a 6-atom Re cluster on graphene, lowest heaped or upright form / r2SCAN+rVV10 / minimum intra-cluster Re-Re bond length 2.38 Å / shortest distance to a surface C atom 2.30 Å / net Bader charge of the cluster 1.08 e / Σm_Hirshfeld over the cluster atoms (spin only) 1.0 Bohr magnetons / cluster–support adhesion energy, E_adh (gas-phase cluster fixed in the adsorbed geometry as reference, positive for binding) 2.73 eV